Task: estimate the DFT (r2SCAN) result for monoclinic TlNaZn₃O₄ in Cm (remark: doubtful).
Answer: average nearest-neighbor distance at the 2-coordinate Tl site 2.586 Å